Simulation summary

Compound & Space group & Method & Net moment [μB per atom] \\
\hline
BiRbTe$_{2}$ & R$\bar{3}$m & r2SCAN+rVV10 & 0.00 \\
Bi$_{2}$O$_{5}$B & Cmc2$_{1}$ & DFT (r2SCAN) & 0.00 \\